Computed values

According to HSE06, ordered HgAl2.5In1.5Sb4Te [#6] (remark: doubtful: it includes the strain energy of another functional's geometry) has an energy of mixing ΔE_mix (reference states: HgIn4Sb4Te and HgAl4Sb4Te, both in space group R3m) of 4.831 meV atom⁻¹.